DFT results

KLiBe2As2 [P-3m1]; MN12-SX; calculated lowest direct bandgap 1.996 eV
GaAl$_{5}$N$_{6}$ [P3m1, no. 156], -2% uniaxial strain along [0001]; GLLB-SC; calculated lowest direct bandgap 5.433 eV
CsB2NbO6 [R-3m]; DD-r²SCANH; calculated lowest direct bandgap 5.266 eV
Zn$_{2}$GeSiN$_{4}$ [I-42m, no. 121], -1% uniaxial strain along [001]; DFT-PBEsol; calculated lowest direct bandgap 1.855 eV